DFT results

| crystal | symmetry | method | electron effective mass [mₑ] |
|---|---|---|---|
| SnTiSe₄O₁₂ | No. 2 | DFT (PBEsol) | 2.26 |